Calculated properties

formula  case  functional  remark  lowest principal value of the elastic dipole (positive if it expands the crystal) (charge 0) [eV]  middle principal value of the elastic dipole (positive if it expands the crystal) (charge 0) [eV]  highest principal value of the elastic dipole (positive if it expands the crystal) (charge 0) [eV]
alpha-alumina  S on the O site complexed with an O vacancy defect, most stable configuration on the diffusion path  DFT-PBEsol  a rival form or path lies close; not checked against measurements  12.9  16.5  25.9